DFT results

* MoF$_{5}$* dissociation into MoF$_{4}$* and F* on the Si-terminated (112) surface of tetragonal MoSi$_{2}$ with 6.5 preadsorbed Cl atoms per nm², simulation cell of 1.24 nm² in the surface plane: rev-vdW-DF2 (remark: the surface itself rearranges; the layer rearranges into a higher form than its reference, and a lower one may exist; may include a further rebuilding of the surface) breaking Mo-F bond distance at the TS 2.60 Å, magnitude of the TS imaginary frequency with the slab atoms held fixed 32 1/cm, q$_{Bader}$(ads) at the TS -1.87 e, zero-point energy correction to the forward activation energy 0.01 eV